Task: estimate the HSE result for α-WP2 (+1.5% biaxial strain in the (100) plane).
Answer: density of electronic states g(E) within roughly 0.2 eV on either side of the Fermi level 0.164 states/eV per atom, elastic strain energy 8.302 meV per atom and average in-plane normal stress (+ tensile, − compressive) 6.026 GPa

Task: estimate the r²SCAN+D3(BJ) result for ordered SnS1.5Te0.5 [Pm, No. 6] (on the lattice of W2S3Te).
Answer: density of electronic states g(E) within roughly 0.2 eV on either side of the Fermi level 0.335 states/eV per atom